Calculations on an In atom (neighbours O at 2.02, 2.06, 2.07 and 2.11 Å; nearest metal Ga at 3.13 Å; 2.48 Å from the defect) at an O vacancy (charge +2; the missing O was bonded to 1 In and 2 Ga; nearest metals In at 2.5 Å, Ga at 2.6 Å, Ga at 2.8 Å, Zn at 3.3 Å and Zn at 3.3 Å) in amorphous InGaZnO4 of low density (4.75 g/cm³) with HSE06 ΔSCF on r²SCAN geometries (remark: not checked against measurements; a learned potential made the glass; without the cell's charged background, about 0.2 eV higher per unit of positive charge) yield a core-level In 3d binding-energy shift (relative to its element's mean in the defect-free film) of 0.96 eV.